Formula & Space group & System & Theory & Remark & Result \\
\hline
SiSn & P6$_3$mc & biaxial ε$_∥$ = -0.5%, (0001) plane & PBEsol & - & cell volume per atom 26.7 Å3/atom \\
KO$_2$RbTl$_2$ & Cm & - & r²SCAN+D3(BJ)-ATM & - & cell volume per atom 24.2 Å3/atom \\
HfAuSn & F-43m & - & optB88-vdW & without LO-TO splitting & highest optical phonon frequency at Γ 141 cm⁻¹ \\
K$_2$MgS$_4$Sn & I$\bar{4}$2m & using the K$_2$MgGeS$_4$ cell parameters & PBEsol & - & wavenumber of the lowest-lying optical phonon at the Brillouin zone centre (negative if imaginary) 94.84 cm⁻¹; mean clamped-ion dielectric constant 4.867; n$_∞$ (orientational average) 2.206; Δn (n$_e$ − n$_o$) 0.155 \\
half-Heusler lithium zinc arsenide & - & -1% uniaxial deformation along [110] & r2SCAN & - & energy difference ΔE with respect to the unstrained lattice 0.654 meV atom⁻¹; uniaxial stress σ (positive in tension) -1.212 GPa \\
CoPd3 & Pm-3m & - & HSEsol & without LO-TO splitting & highest optical phonon frequency at Γ 234 cm⁻¹ \\
antiperovskite La3InO & Pm-3m & at 1.5 GPa & MS-PBEl & - & cell volume per atom 25.5 Å3/atom \\
In2SSe2 & Imm2 & - & PBEsol & doubtful & static dielectric constant ε$_0$ 13.0 \\